Cs$_{6}$CaGe$_{8}$ (space group Pa$\bar{3}$) was studied in r2SCAN meta-GGA, where its calculated density equals 3.52 g/cm³, its ΔE vs. competing phases equals 26 meV/atom and its cohesion energy equals 2.82 eV/atom.
Within r2SCAN+rVV10, Ta$_{2}$NbTe$_{2}$ (space group I4/mmm) is found to have a calculated density of 10.50 g/cm³, a ΔE vs. competing phases of 47 meV/atom, a cohesion energy of 6.01 eV/atom and an electronic density of states at the Fermi level N(E$_{F}$) of 0.49 per eV per atom.
Ni$_{9}$Te$_{8}$ (space group P$\bar{6}$m2) was studied in r2SCAN meta-GGA, where its calculated density equals 8.55 g/cm³, its cohesion energy equals 3.61 eV/atom and its electronic density of states at the Fermi level N(E$_{F}$) equals 0.608 per eV per atom.
Cr3Si-type Mo$_{3}$Pt was studied in r2SCAN meta-GGA, where its calculated density equals 12.95 g/cm³, its ΔE vs. competing phases equals 67 meV/atom, its cohesion energy equals 5.73 eV/atom and its electronic density of states at the Fermi level N(E$_{F}$) equals 0.94 per eV per atom.
Within r2SCAN meta-GGA, AcAsS (space group Pnma) is found to have a calculated density of 7.01 g/cm³, a ΔE vs. competing phases of 19 meV/atom, a cohesion energy of 5.00 eV/atom and an electronic density of states at the Fermi level N(E$_{F}$) of 0.00 per eV per atom.
Within r2SCAN meta-GGA, Zr$_{3}$C$_{2}$O$_{2}$ (space group R$\bar{3}$m) is found to have a calculated density of 6.32 g/cm³, a ΔE vs. competing phases of 123 meV/atom, a cohesion energy of 7.48 eV/atom and an electronic density of states at the Fermi level N(E$_{F}$) of 0.05 per eV per atom.
Within r2SCAN+D4, As3Se4 (space group C2/m) is found to have a calculated density of 5.51 g/cm³, a ΔE vs. competing phases of 131 meV/atom and an electronic density of states at the Fermi level N(E$_{F}$) of 0.23 per eV per atom.
Within r2SCAN+rVV10, Al$_{4}$O$_{3}$ (space group Pmc2$_{1}$) is found to have a calculated density of 3.13 g/cm³, a cohesion energy of 5.64 eV/atom and an electronic density of states at the Fermi level N(E$_{F}$) of 0.151 per eV per atom.
Within r2SCAN+rVV10, stannic selenite (space group Pa$\bar{3}$) is found to have a calculated density of 4.57 g/cm³, a ΔE vs. competing phases of -32 meV/atom and a cohesion energy of 4.07 eV/atom. Experiment gives it a density of 4.534 g/cm³ (α, cubic, single crystal, calculated from X-ray cell).
RbCu$_{16}$Hg$_{7}$Ge$_{7}$PS$_{32}$ (space group P$\bar{4}$2m) was studied in r2SCANh, where its calculated density equals 5.27 g/cm³ and its ΔE vs. competing phases equals 34 meV/atom.
Within r2SCAN meta-GGA, Na$_{3}$BN$_{2}$ (space group P2$_{1}$/c) is found to have a calculated density of 2.19 g/cm³, a ΔE vs. competing phases of -150 meV/atom and a cohesion energy of 3.81 eV/atom. In experiments on Na3BN2 (P21/c), the density is 2.15 g/cm³ (monoclinic, X-ray density from lattice parameters).
Within r2SCAN meta-GGA, Mn$_{8}$Si (space group Fmm2) is found to have a calculated density of 6.39 g/cm³, a ΔE vs. competing phases of 52 meV/atom, a cohesion energy of 3.46 eV/atom and an electronic density of states at the Fermi level N(E$_{F}$) of 0.65 per eV per atom.
Within r2SCAN meta-GGA, Ag$_{7}$CrO$_{12}$ (space group F$\bar{4}$3m) is found to have a calculated density of 6.60 g/cm³, a cohesion energy of 3.30 eV/atom and an electronic density of states at the Fermi level N(E$_{F}$) of 0.279 per eV per atom.
indium antimonate (space group P2/c) was studied in r2SCAN meta-GGA, where its calculated density equals 6.89 g/cm³, its ΔE vs. competing phases equals 10 meV/atom and its cohesion energy equals 4.43 eV/atom. In the lab, InSbO4 (monoclinic) shows a density of 6.89 g/cm³.
Within r2SCANh, Ge$_{23}$N$_{32}$Te (space group R$\bar{3}$m) (no spin) is found to have a calculated density of 6.65 g/cm³.
Within r2SCAN+rVV10, KZr$_{2}$Se$_{4}$ (space group Pnma) is found to have a calculated density of 5.13 g/cm³, a ΔE vs. competing phases of 37 meV/atom, a cohesion energy of 4.98 eV/atom and an electronic density of states at the Fermi level N(E$_{F}$) of 0.52 per eV per atom.
kagome Fe$_{3}$Sn$_{2}$ (space group R$\bar{3}$m) was studied in r2SCAN meta-GGA, where its calculated density equals 8.22 g/cm³, its ΔE vs. competing phases equals 74 meV/atom, its cohesion energy equals 4.01 eV/atom and its electronic density of states at the Fermi level N(E$_{F}$) equals 0.56 per eV per atom.
Ba$_{3}$Ge$_{2}$N$_{2}$ (space group P2$_{1}$/m) was studied in r2SCAN+rVV10, where its calculated density equals 5.43 g/cm³, its ΔE vs. competing phases equals -25 meV/atom, its cohesion energy equals 4.29 eV/atom and its electronic density of states at the Fermi level N(E$_{F}$) equals 0.20 per eV per atom.
Within r2SCAN+rVV10, CsMgScSe2S (space group P2/m) is found to have a calculated density of 4.36 g/cm³, a ΔE vs. competing phases of 80 meV/atom and a cohesion energy of 4.27 eV/atom.
Ag3Bi4AuCr16O56 (space group I4) was studied in r2SCAN meta-GGA, where its calculated density equals 4.38 g/cm³, its ΔE vs. competing phases equals 12 meV/atom and its cohesion energy equals 4.53 eV/atom.
Within DFT (PBEsol), chalcopyrite CaGeN$_{2}$ is found to have a calculated density of 4.49 g/cm³ and a ΔE vs. competing phases of -134 meV/atom.
Within r2SCAN meta-GGA, Sr4Ce4O11(O2) (space group Pm) is found to have a calculated density of 5.66 g/cm³, a ΔE vs. competing phases of 43 meV/atom and a cohesion energy of 6.11 eV/atom.
VO2F·H2O (space group Pc) was studied in r2SCAN+rVV10, where its calculated density equals 3.02 g/cm³, its ΔE vs. competing phases equals -11 meV/atom and its cohesion energy equals 4.72 eV/atom.
Sc$_{3}$Ir (space group Cmcm) was studied in r2SCAN meta-GGA, where its calculated density equals 6.37 g/cm³, its ΔE vs. competing phases equals 73 meV/atom, its cohesion energy equals 5.42 eV/atom and its electronic density of states at the Fermi level N(E$_{F}$) equals 0.96 per eV per atom.
Ba$_{7}$Cu$_{8}$IrSi$_{16}$O$_{48}$ (space group P1) was studied in HSE06 hybrid DFT, where its calculated density equals 4.29 g/cm³.
Within r2SCAN meta-GGA, BiIn$_{3}$O$_{6}$ (space group Ia$\bar{3}$) is found to have a calculated density of 7.67 g/cm³, a ΔE vs. competing phases of 64 meV/atom and a cohesion energy of 4.30 eV/atom.
Within r2SCAN meta-GGA, Ca$_{2}$SnGe$_{3}$O$_{9}$ (space group P$\bar{1}$) is found to have a calculated density of 4.34 g/cm³, a ΔE vs. competing phases of 35 meV/atom and a cohesion energy of 5.20 eV/atom.
Rh$_{2}$Ge$_{3}$Te$_{3}$ (space group R$\bar{3}$) was studied in r2SCAN+rVV10, where its calculated density equals 7.45 g/cm³, its ΔE vs. competing phases equals -7 meV/atom and its cohesion energy equals 4.34 eV/atom.
Within r2SCAN meta-GGA, Ti2IrAu2 (space group I4/mmm) is found to have a calculated density of 13.97 g/cm³, a cohesion energy of 5.27 eV/atom and an electronic density of states at the Fermi level N(E$_{F}$) of 0.673 per eV per atom.
NiIrSn (space group P6$_{3}$/mmc) was studied in r2SCAN meta-GGA, where its calculated density equals 13.94 g/cm³, its ΔE vs. competing phases equals 101 meV/atom, its cohesion energy equals 5.06 eV/atom and its electronic density of states at the Fermi level N(E$_{F}$) equals 0.69 per eV per atom.
Within r2SCAN meta-GGA, Tb2OSeF2 (space group P63/m) is found to have a calculated density of 7.76 g/cm³ and a ΔE vs. competing phases of -10 meV/atom.
Within r2SCAN+U, KCu$_{3}$Ni$_{3}$Sc(P$_{2}$O$_{7}$)$_{4}$ (space group P1) is found to have a calculated density of 3.93 g/cm³ and a ΔE vs. competing phases of 43 meV/atom.